Computed values

| compound | space group | functional | remark | formation energy referenced to the C2/c phases of LaAlGeO$_{5}$ and LaAlSiO$_{5}$ [meV per atom] |
|---|---|---|---|---|
| La$_{2}$Al$_{2}$SiGeO$_{10}$ | C2 | OFR2 | doubtful: the cell and its end members may not have kept one structure | 2.881 |